Crystal	Symmetry	System	Method	Phonon thermal conductivity (κph) [W m-1 K-1]	Isotope-pure lattice thermal conductivity (LTC) [W m-1 K-1]	Lattice thermal conductivity at a grain size of 100 nm [W m-1 K-1]	Lattice thermal diffusivity αL [mm²/s]	CV [MJ/(m³ K)]	Specific-heat-weighted anharmonic phonon linewidth in percent of frequency
CuFe2Rh3S8	R3m, rhombohedral	at 300 K	DFT (r2SCAN)	9.7	9.7	4.3	4.5	2.15	0.96